DFT results

Calculations on a scandium dopant on an yttrium site (Sc_Y) (next to 1 Ni and 6 Pt) in NiPt2Y3 [P21/m] (sublattice concentration 1/12) with LDA (remark: doubtful: it includes the strain energy of another functional's geometry) yield a substitution energy of 0.1 eV.